| compound | space group | theory | incompressibility [GPa] |
|---|---|---|---|
| VMo3N4 | P-3m1 | MACE-MPA-0 (machine-learned potential) | 406 |
| monoclinic Cu3Sc2AlO6 | C2/m, No. 12 | SevenNet-0 (machine-learned potential) | 139 |